Computed values

Task: estimate the r2SCAN+rVV10 result for anatase (TiO$_{2}$)_8 containing 5 substitutional Hf at Ti positions (P2, one SQS, σ$_{ij}$ = 0) (remark: not checked against measurements).
Answer: mean bond length of Ti 1.966 Å, effective coordination number of Ti 5.9, mean bond length of Hf 2.064 Å and effective coordination number of Hf 5.9

Q: What does DFT (PBEsol) give for the substitutionally Sb-doped Σ5 (210)[001] symmetric tilt GB in fcc Cu (Sb boundary coverage Γ = 1/(0.14 nm²), extension normal to the boundary at 0 K with the in-plane lattice clamped, bicrystal with 30 sites, least width 3.6 Å and 12 Å between adjacent boundaries) (remark: not checked against measurements; usually a few % past an instability)?
A: The ideal tensile strength (the highest normal stress) is 15.1 GPa.